{"compound": "layered hexagonal (held flat) GaN with Ti on 12.5% of the cation sites and compensating vacancies on 4.17% of the cation sites", "system": "stress-free, one quasi-random Ga40Ti6N48 cell", "method": "DFT (r2SCAN)", "remark": "the same calculation in HSE06 missed its lab check", "calculated band gap (counting any defect levels) [eV]": 1.79}
{"compound": "anatase TiO2 supercell of 8 formula units with 1 Sr substituting for Ti and 2 F for O", "system": "lowest arrangement found, stress-free, space group P-42m", "method": "HSE06 on r2SCAN+rVV10 geometries", "remark": "not checked against measurements", "calculated band gap [eV]": 3.63}
{"compound": "monoclinic HfO2 of space group P21/c doped with Sc at a 6.25% cation-site fraction and F at a 3.12% anion-site fraction", "system": "stress-free, one quasi-random Hf30Sc2O62F2 cell", "method": "hybrid DFT (HSE06)", "remark": "not checked against measurements", "calculated band gap (counting any defect levels) [eV]": 5.78}
{"compound": "tetragonal (P42/nmc) ZrO2 doped with 6.25 at.% Ti (cation basis)", "system": "clamped to the polar phase's (111) plane at +2% biaxial strain, in its own lowest orientation, one quasi-random Zr30Ti2O64 cell", "method": "r2SCAN+rVV10", "remark": "not checked against measurements", "calculated band gap (counting any defect levels) [eV]": 3.84}
{"compound": "rock-salt AlN co-doped with 16.7 at.% Li and 16.7 at.% V (cation basis)", "system": "stress-free, one quasi-random Al32Li8V8N48 cell", "method": "HSE06 on r2SCAN+rVV10 geometries", "remark": "this method missed its lab check", "calculated band gap (counting any defect levels) [eV]": 1.27}
{"compound": "tetragonal (P42/nmc) ZrO2 with Y on 18.8% of the cation sites and compensating vacancies on 4.69% of the O sites", "system": "stress-free, one quasi-random Zr26Y6O61 cell", "method": "HSE06 on r2SCAN+rVV10 geometries", "remark": "not checked against measurements; nearer to cubic than to tetragonal", "calculated band gap (counting any defect levels) [eV]": 5.45}
{"compound": "rutile TiO2 with 2 Y_Ti and 1 V_O per 12-f.u. cell", "system": "lowest arrangement found, stress-free, space group P1", "method": "DD-PBE0 on r2SCAN+rVV10 geometries", "remark": "not checked against measurements; the rutile cell can't hold a distortion that may lower it", "calculated band gap [eV]": 3.61}
{"compound": "zinc blende AlN with Zn on 6.25% of the cation sites and Mo on 2.08% of the cation sites", "system": "stress-free, one quasi-random Al44Zn3MoN48 cell", "method": "HSE06 on r2SCAN+rVV10 geometries", "remark": "this method missed its lab check", "calculated band gap (counting any defect levels) [eV]": 2.43}
{"compound": "tetragonal HfO2 (P42/nmc) with cation sites 6.25% occupied by Mo and 3.12% vacant as charge compensation", "system": "stress-free, one quasi-random Hf29Mo2O64 cell", "method": "hybrid DFT (HSE06)", "remark": "not checked against measurements; the tetragonal cell is distorted, and is tetragonal only on average", "calculated band gap (counting any defect levels) [eV]": 3.66}
{"compound": "zincblende Al0.67Sc0.33N with 2.08% B cation substitution", "system": "stress-free, one quasi-random Al31Sc16BN48 cell", "method": "HSE06 on r2SCAN+rVV10 geometries", "remark": "this method missed its lab check", "calculated band gap (counting any defect levels) [eV]": 3.88}
{"compound": "Sc/W co-doped tetragonal Hf0.5Zr0.5O2 (P42/nmc) with 6.25% Sc and 3.12% W on the cation sites", "system": "stress-free, one quasi-random Zr15Hf14Sc2WO64 cell", "method": "hybrid DFT (HSE06)", "remark": "not checked against measurements", "calculated band gap (counting any defect levels) [eV]": 4.44}
{"compound": "Y-doped polar orthorhombic ZrO2 (Pca2₁) with Y on 6.25% of cation sites and charge-compensating vacancies on 1.56% of O sites", "system": "(001) film at -3% biaxial strain, one quasi-random Zr30Y2O63 cell", "method": "HSE06 on r2SCAN+rVV10 geometries", "remark": "not checked against measurements", "calculated band gap (counting any defect levels) [eV]": 4.84}
{"compound": "wurtzite ZnO with Si on 2.08% of the cation sites and compensating vacancies on 2.08% of the cation sites", "system": "stress-free, one quasi-random Zn46SiO48 cell", "method": "r2SCAN+rVV10", "remark": "the same calculation in HSE06 missed its lab check", "calculated band gap (counting any defect levels) [eV]": 1.16}
{"compound": "Y-doped polar orthorhombic HfO2 (Pca2₁) with Y on 12.5% of cation sites and charge-compensating vacancies on 3.12% of O sites", "system": "stress-free, one quasi-random Hf28Y4O62 cell", "method": "HSE06 on r2SCAN+rVV10 geometries", "remark": "not checked against measurements", "calculated band gap (counting any defect levels) [eV]": 5.41}
{"compound": "antipolar Pbca Hf0.5Zr0.5O2 co-doped with 12.5% Gd and 6.25% Ce on the cation sublattice and charge-compensated by 3.12% vacancies on the O sublattice", "system": "stress-free, one quasi-random Hf13Zr13Gd4Ce2O62 cell", "method": "HSE06 on r2SCAN+rVV10 geometries", "remark": "not checked against measurements; the antipolar phase is strongly distorted; 4f levels left out", "calculated band gap (counting any defect levels) [eV]": 3.58}
{"compound": "w-Al0.67Sc0.33N with 6.25% Hf and 2.08% compensating vacancies on the cation sublattice", "system": "stress-free, one quasi-random Al28Sc16Hf3N48 cell, lowest unconstrained path found for polarization reversal in 48 formula units", "method": "HSE06 on r2SCAN+rVV10 geometries", "calculated band gap (at the transition state) [eV]": 2.66}
{"compound": "a 5-layer stack of InSe in AbbA BccB AbbA BccB AbbA stacking", "system": "sites lettered from the bottom, anions in capitals", "method": "r2SCAN+rVV10", "remark": "not checked against measurements", "calculated band gap [eV]": 1.10}
{"compound": "Sc-doped antipolar orthorhombic Pbca Hf0.5Zr0.5O2 with 6.25% Sc on the cation sites and 1.56% charge-compensating O vacancies on the O sites", "system": "clamped to the polar phase's (111) plane at -1% biaxial strain, in its own lowest orientation, one quasi-random Hf15Zr15Sc2O63 cell", "method": "HSE06 on r2SCAN+rVV10 geometries", "remark": "not checked against measurements", "calculated band gap (counting any defect levels) [eV]": 5.09}
{"compound": "anatase cell of 12 TiO2 units with 2 Mg and 4 Ta occupying Ti positions", "system": "lowest arrangement found, stress-free, space group P-1", "method": "DD-PBE0 on r2SCAN+rVV10 geometries", "remark": "not checked against measurements", "calculated band gap [eV]": 4.32}
{"compound": "parallel heterobilayer of PtSe2 on SnS2 with AbC BcA stacking", "system": "sites lettered from the bottom, anions in capitals, strained to a common lattice", "method": "HSE06 on r2SCAN+rVV10 geometries", "remark": "not checked against measurements", "calculated band gap [eV]": 1.08}
{"compound": "ferroelectric Pca21-phase Hf0.25Zr0.75O2 with uncompensated V_O (1.56% of O sites)", "system": "stress-free, one quasi-random Zr24Hf8O63 cell, lowest unconstrained path found for polarization reversal in 32 formula units", "method": "HSE06 on r2SCAN+rVV10 geometries", "calculated band gap (at the transition state) [eV]": 2.31}
{"compound": "monoclinic (P21/c) ZrO2 with La on 6.25% of the cation sites and compensating vacancies on 1.56% of the O sites", "system": "clamped to the polar phase's (001) plane at -1% biaxial strain, in its own lowest orientation, one quasi-random Zr30La2O63 cell", "method": "DFT (PBEsol)", "remark": "not checked against measurements", "calculated band gap (counting any defect levels) [eV]": 3.51}
{"compound": "perovskite SrTiO3 with 1 Ba for Sr in 4 formula units", "system": "(110) film clamped to the lattice of SrRuO3, space group Pmm2", "method": "DFT (LDA)", "remark": "not checked against measurements; functionals give different space groups; for one orientation of the dopants", "calculated band gap [eV]": 1.88}
{"compound": "defective WZ GaN ([V_cation] = 2.08% of cation sites, [V_N] = 2.08% of N sites, mutually compensating)", "system": "stress-free, Ga47N47 cell, lowest unconstrained path found for polarization reversal in 48 formula units", "method": "HSE06 on r2SCAN+rVV10 geometries", "calculated band gap (at the transition state) [eV]": 1.92}